Simulation summary

- BaNd2CoS5 (space group I4/mcm): DFT-r2SCAN in-plane electron effective mass m*_ab 2.4 mₑ, electron effective mass along the c axis 1.9 mₑ
- BiMn2O6Tl (space group R3, no. 146): r2SCAN+U net magnetic moment μ 0.80 μB/atom
- Mg3Rh4Si (space group R-3m): DFT-r2SCAN CIE 1976 lightness 78, redness (a*) 1, colour coordinate b* 4, CIE 1976 a,b chroma 4
- Ba5Sr4 (space group I4/mmm, no. 139): DFT-r2SCAN formation enthalpy 0.01 eV/atom